| compound | space group | system | method | remark | result |
|---|---|---|---|---|---|
| bare GaN(10-10) surface | - | band of the antisymmetric C-H stretch of CH3 bonded to N (4 modes per cell) at the reacting site after the step SiMe3(NMe2) → SiMe3* + NMe2*, cell area 1.0 nm² | r²SCAN+rVV10 | the product may have lower forms | d_avg of the bonds involved in the stretching mode 1.101 Å; longitudinal Cartesian force constant between the bonded atoms 27.1 eV/Å² |
| amorphous SiO2 on an amorphous InGaZnO4 substrate | - | In atom (bonded to 4 O at 2.08 to 2.14 Å and 1 Cl at 2.57 Å; bonded to the added Cl; 0.6 Å into the amorphous InGaZnO4 from the interface) at an O vacancy with added Cl (charge +1; 1.5 Å into the amorphous InGaZnO4 from the interface) in a stack | r²SCAN ΔSCF on HSE06 geometries | atoms' shifts narrowly missed their lab check; one small model of the interface; a final state kept from drawing electrons into an empty level | indium 3d binding energy minus its average over the interior of the amorphous InGaZnO4 lacking the defect 1.75 eV |
| gaseous SiF3(OPh) | - | name: trifluoro(phenoxy)silane | G0W0@ωB97X-D3(BJ)//ωB97X-D3(BJ) | not checked against measurements | negative of the energy of occupied level 20 relative to vacuum, counted from the highest, degenerate levels grouped 20.4 eV; negative of the energy of occupied level 21 relative to vacuum, counted from the highest, degenerate levels grouped 21.1 eV; negative of the energy of occupied level 22 relative to vacuum, counted from the highest, degenerate levels grouped 24.0 eV; negative of the energy of occupied level 23 relative to vacuum, counted from the highest, degenerate levels grouped 26.8 eV; negative of the energy of occupied level 24 relative to vacuum, counted from the highest, degenerate levels grouped 32.7 eV; negative of the energy of occupied level 25 relative to vacuum, counted from the highest, degenerate levels grouped 38.0 eV |
| amorphous Ga-Zn oxide (Ga:Zn = 5:1) | - | Ga atom (bonded to 5 O at 1.81 to 2.11 Å), defect-free, quenched sample 8 | r2SCAN meta-GGA | such values missed their lab check; a learned potential made the glass | quadrupole interaction constant C_Q of the ⁷¹Ga nucleus -20.1 MHz; asymmetry parameter of the nuclear quadrupole interaction 0.64 |
| amorphous phase of La2Si2O7 | - | reaction La-O + NH3 → La-NH2 + H-O of one molecule with one La-O bond, one representative site: d(La–O) = 2.64 Å, attacked La neighbors 8 O, leaving O neighbors 1 Si + 3 La, ∠La–O–X = 94°, 98°, 113° from this bond | PBE0-D3(BJ) on r²SCAN+rVV10 geometries | a learned potential made the glass | calculated band gap at Γ of the host cell before the molecule is added 6.96 eV; calculated band gap Eg of the simulation cell (Γ point, pre-reactive complex) 7.08 eV |
| H/diamond(111) | - | neutral S atom on C's site, 0.88 nm² surface cell | r²SCAN+rVV10 | a carrier lies partly on the slab's underside | mean S–host bond length with S in the top atomic layer 1.84 Å; ⟨d(S–host)⟩, top layer, site's H removed 1.88 Å |
| reaction [Pb(H3SiO4)(H2O)3]⁺ + H3SiO4⁻ ⇌ [Pb(H3SiO4)2(H2O)2] + H2O in water | - | ligand, in any protonation state: silicate | r²SCAN-D4/SMD//B3LYP-D4 with 12 explicit outer waters | the same calculation in ωB97M-V/SMD missed its lab check; the method's mean absolute error on like measurements is 2.9 log units | decadic logarithm of the complexation constant at 25 °C 3.9 |
| gas-phase ion-pair formation e⁻ + MgPh2 → MgPh⁺ + Ph⁻ + e⁻ | - | - | r²SCAN-D4//ωB97X-D3(BJ) | not checked against measurements | thermodynamic threshold energy at 0 K 8.57 eV |
| CH3N(ads) → CH3(ads) + N(ads) on Al/Cu-terminated θ-CuAl2(101) | - | - | harmonic transition-state theory on rev-vdW-DF2 | this method missed its lab check on barriers | base-10 logarithm of the forward reaction rate constant in s⁻¹ at 200 °C -6.1; base-10 logarithm of the forward reaction rate constant in s⁻¹ at 300 °C -2.6; base-10 logarithm of the forward reaction rate constant in s⁻¹ at 400 °C -0.2 |
| pristine Ir(111) | - | C atom (in C7H9; bonded to 3 C, and to Ir of the surface) of the adsorbed product of the step Ru(EtCp)2 → Ru(EtCp)* + EtCp*, adsorption density 0.98 nm⁻² | r²SCAN on r²SCAN+rVV10 geometries | the product may have lower forms | C Bader charge (ground state) -0.09 e; Bader atomic charge q(C) in the core-hole final state, hole charge counted -1.09 e; screening electrons gained by the adsorbate with the core hole (Bader count, which overstates charge transfer) 0.94 |
| Sc- and H-doped o-HfO2 (Pca2₁), Sc on 6.25% of cation sites and H on 3.12% of anion sites | - | at zero stress, single quasirandom Hf30Sc2O62H2 supercell without domain walls, tensor axes: 1 long axis, 3 along P (P = 0 in fluorite) | r2SCAN meta-GGA | not checked against measurements | C11 380 GPa; C22 403 GPa; C33 403 GPa; C23 130 GPa; C13 109 GPa; C12 143 GPa |
| reaction Hf(CH3O)(MeCp)2(CH3)(NH2)* → Hf(CH3O)(MeCp)2(CH3)* + NH2* on Hf/N-terminated HfN(100) | - | - | r²SCAN+rVV10//rev-vdW-DF2 | the same calculation in rev-vdW-DF2 missed its lab check | ETS − EIS, with the adsorbed reactant as initial state 1.20 eV |
| gallium diffusion in the Cu lattice | - | - | r2SCAN meta-GGA | this method missed its lab check | Em(Ga_Cu–V_Cu) 0.83 eV |
| non-crystalline Si3N4 with surface concentrations [NH2] = 4.3 nm⁻² and [NH] = 4.3 nm⁻² | - | etch step (*N)SiF3 + HCl(g) → *NH + SiClF3(g) (HCl breaking the last Si-N back bond; once the site has reacted with 2 HF), scission of the 1.68 Å bond at the Si with starting bonds Si-F 1.57, 1.58, 1.59 Å and Si-N 1.68 Å, in-plane cell area 1.16 nm² | transition-state theory on r²SCAN+rVV10 | this method missed its lab check on barriers; a higher saddle may lie on the way; its edge-sharing tetrahedra may be unusually reactive; one patch of a glass that a learned potential made; one site of one small amorphous model; the reference surface relaxed to a lower form; the surface is metastable, as it has a lower form | decadic logarithm of the barrier-crossing frequency per vacant site in s⁻¹ from the gas at 1 Torr and 250 °C -18.1; decadic logarithm of the barrier-crossing frequency per vacant site in s⁻¹ from the gas at 1 Torr and 600 °C -9.9 |
| Ti (titanium) | P63/mmc, hexagonal | freestanding 0.67-nm-thick (10-11)-oriented thin film, conduction along [11-2-3] at 300 K, 6 layers of atoms, each face ending in Ti and cut 0.37 Å above the layer beneath | PBEsol on rescaled r²SCAN geometries | not checked against measurements; functionals differ widely on its moments | ballistic conductance per unit width 3.77 G₀/nm; ballistic conductance per unit cross-sectional area 0.441 ×10¹⁵ S/m²; conductance per unit cross section relative to bulk in the ballistic limit 0.619; σ/σ_bulk (same constant τ) 0.230; percentage of ballistic conductance from the spin channel that dominates transport 50 % |
| an extra N atom in amorphous W64B20N16 | - | in one cell, at the highest saddle of the easiest endless path, with nearby atoms B 1.41, W 2.02, W 2.06 Å away, without zero-point energy | PBEsol on rescaled r²SCAN geometries | not checked against measurements; exchange with the host's own atoms wasn't searched, and may be easier; for H in metallic glasses such barriers are mostly above the measured ones; a learned potential made the glass | per-atom activation energy of the permeation coefficient with N2 gas as the reference state 0.98 eV |